Simulation summary

## GaAs0.5625Sb0.4375/AlP on GaAs(001)
HSE06 + spin-orbit coupling results
barrier height for electrons going from GaAs0.5625Sb0.4375 to AlP: -0.506 eV
barrier height for holes going from GaAs0.5625Sb0.4375 to AlP: 1.53 eV
calculated energy gap of GaAs0.5625Sb0.4375: 0.866 eV
calculated energy gap of AlP: 1.89 eV

## Ca2SnO4(101) covered by cubic ZnS(110)
r²SCAN+rVV10 results
separation work: 0.870 J m-2
minimum distance across the interface d_min: 1.95 Å
interfacial dipole: 1.63 eV

## cubic ZnS(100) covered by PtSn(10-10)
r²SCAN+rVV10 results
remark: this method failed a lab check: work of separation
separation work: 1.13 J m-2

## cubic CdSe(110)/PbSe(110) interface, lattice match 3
r²SCAN+rVV10 with HSE06 band edges results
barrier height for holes going from CdSe to PbSe: -1.02 eV
barrier height for electrons going from PbSe to CdSe: 0.0622 eV

## hexagonal CdS(11-20) covered by BaTe(100)
r²SCAN+rVV10 results
separation work: 0.815 J m-2
minimum distance across the interface d_min: 2.94 Å
interfacial dipole: -1.74 eV

## cubic ZnS(110) covered by CuGaS2(110)
r²SCAN+rVV10 results
separation work: 1.31 J m-2
minimum distance across the interface d_min: 2.28 Å
interfacial dipole: 0.164 eV

## P6/mmm VB2(10-12) on F-43m GaSb(100), fit 2
r²SCAN+rVV10 with HSE06 band edges results
remark: this method failed a lab check: a barrier's change between two metals on one substrate
n-SBH: 0.546 eV
p-SBH: 0.0687 eV

## α-FeSi2–GaP(110) interface
r²SCAN with HSE06 band edges results
remark: this method failed a lab check: a barrier's change between two contacts on one III–V crystal; this method failed a lab check: a barrier's change between two nitrides or other such compounds on Si or Ge
n-SBH: 1.11 eV
p-SBH: 1.12 eV

## Fm-3m LiBr(100) on F-43m AlP(100)
r²SCAN+rVV10 with HSE06 band edges results
barrier height for holes going from LiBr to AlP: -2.71 eV
barrier height for electrons going from AlP to LiBr: 1.16 eV

## NaF(100) covered by Zr2Si(101), lattice match 2
r²SCAN+rVV10 results
remark: this method failed a lab check: work of separation
separation work: 0.744 J m-2

## Cmcm TiSi2(001) on P21/c HfO2(10-1)
r²SCAN+rVV10 results
remark: this method failed a lab check: work of separation
separation work: 1.31 J m-2

## monolayer WS2 on Ca2N
r²SCAN+rVV10 results
work of adhesion W_adh for rigid separation: 1.40 J m-2
monolayer–substrate separation: 2.59 Å
WF of the contact: 3.57 eV
VL shift on addition of the two-dimensional layer: 0.817 eV

## interface between Si0.8B0.2O1.9 and GaN
dielectric-dependent PBE0 results
remark: a learned potential made the glass
calculated forbidden gap width of the dielectric: 10.1 eV

## ZrSi2(010) covered by Ir(100), lattice match 3
r²SCAN+rVV10 results
separation work: 5.82 J m-2
minimum distance across the interface d_min: 2.34 Å
work function of Ir minus that of ZrSi2: 0.278 eV

## Y3NiAl3Si2 (P-62m, #189)
r2SCAN results
mass density: 4.54 g/cm^3
E_hull (compound itself excluded from the hull): -14 meV atom⁻¹
E_coh: 4.89 eV atom⁻¹
electronic DOS g(E_F): 0.40 per eV per atom

## cubic C(100) covered by SrSi6N8(010)
r²SCAN+rVV10 results
separation work: 3.57 J m-2
minimum distance across the interface d_min: 1.44 Å
interfacial dipole: -1.20 eV